DFT results

GaVO4 in Cmcm by HSE06 -> net magnetic moment 0.00 μB per atom